DFT results

* As2Se3 in C2/m, Gd on As's site, on the 4i site with 6 Se neighbours at a mean 2.68 Å: DD-RSH-CAM (remark: this charge state isn't settled) shortest Gd–Se bond length, q = 0 2.83 Å, displacement of Gd from the lattice site in charge state 0 0.21 Å, shortest Gd–Se bond length, q = -2 2.82 Å, displacement of Gd from the lattice site in charge state -2 0.22 Å